First-principles data

ReMoO6 in Pmm2, -3% uniaxial strain along [010]; MACE-MPA-0 (machine-learned potential); volume per atom: 14.0 A^3/atom
monoclinic GaAl2BN4 in Pm, P = 3 GPa; PET-OMat-S (machine-learned potential); volume per atom: 9.5 A^3/atom
Sr3Hf2SnO9 in P-3m1, -1.6% biaxial strain in the (0001) plane; PET-OMAD-S (machine-learned potential); volume per atom: 13.4 A^3/atom
trigonal TaNbCN in P3m1, uniaxial [0001] strain of -0.75%; PET-MAD-S 1.6 (machine-learned potential); volume per atom: 13.6 A^3/atom